Q: What does r2SCAN with HSE06 band edges give for Ti on Zn's site in ilmenite-type ZnTiO3 (R-3) (in the growth that favours it most) (remark: further charges may be stable)?
A: The defect formation energy at mid-gap is -1.42 eV.

Task: estimate the r2SCAN+rVV10 with HSE06 band edges result for a V(Se) center in ordered CdSe₀.₅S₀.₅ (P-4m2) (growth conditions most conducive to defect formation) (remark: further charges may be stable).
Answer: defect formation energy at mid-gap 1.25 eV